First-principles data

At the r²SCAN level, interstitial As in MgZn7Se8 [F-43m] (an ordered alloy) shows a nearest-neighbour As–Zn distance, charge state +1 of 2.30 Å, a nearest-neighbour As–Se distance, charge state 0 of 2.31 Å and a nearest-neighbour As–Se distance, charge state -1 of 2.35 Å.
At the r2SCAN+rVV10 with HSE06 band edges + a hydrogenic model with r2SCAN's band mass level, a substitutional silver impurity at the antimony site in rhombohedral Sb2Te3 [R-3m, #166] (at the chemical-potential limit giving the lowest formation energy, Δμ(Ag) = -0.12 eV, Δμ(Sb) = -0.33 eV (elemental references)) (remark: an unsure finite-size correction; not checked against measurements) shows a formation energy E_f of the defect with charge 0 for a Fermi level at the top of the valence band of 0.14 eV and a formation energy E_f of the defect with charge -1 for a Fermi level at the top of the valence band of 0.14 eV.
According to binary-encounter-Bethe (BEB) theory on G0W0 levels//ωB97X-D3(BJ), gaseous AlF(NH2)2 (name: diamidofluoroaluminium) (remark: not checked against measurements) has an electron energy at which the ionization cross section peaks of 82 eV.
According to spin-polarized r2SCAN+rVV10 on geometries relaxed without spin, a shorted FeCAP made of (001)-oriented Pca21 Hf0.5Zr0.5O2 and Mo(110) electrodes (8 cation planes thick, ordered alloy, bcc Mo strained to fit the film, abrupt single-domain model, polarization counted from cubic fluorite, with Mo in place of all the outermost cations and 1 O added for each outermost cation at its top interface, polarized away from the top interface) (remark: the same calculation in HSE06 missed its lab check; sensitive to spin; the film became distorted at an interface) has an n-type Schottky barrier with polarisation pointing away from the interface of 2.88 eV, an electron Schottky barrier height with polarization pointing toward the interface of 1.41 eV, an EF − EV at the interface that the polarisation points away from of 1.74 eV and a depth of the valence-band maximum below the electrode Fermi level (P toward the interface) of 3.21 eV.